Calculated properties

At the DFT-PBEsol level, HfTi2In (P4/mmm) shows an elastic constant C33 of 158.0 GPa, an elastic constant C44 of 80.77 GPa, an intraband plasma frequency ωp (isotropic average) of 3.325 eV, a basal-plane Drude plasma energy ħω_p of 3.225 eV, an ωp ∥ c of 3.518 eV and a direction-averaged ρλ of 13.72 10⁻¹⁶ Ω m².
According to DFT-PBEsol, Ag1 Au1 Sc1 (I4mm, tetragonal) (+2% strain along [110], no Poisson relaxation) has a frequency of the lowest Γ-point optical mode (negative values denote imaginary frequencies) of 101.4 cm^-1.